TiPt5, slab cut parallel to the (100) plane, approximately 10 Å thick, with Cu on the outermost Pt sites by PBEsol → average nearest-neighbor distance 2.567 Å, thickness between the outermost atoms 7.329 Å, nearest-neighbour separation between a substitutional atom and the host film 2.522 Å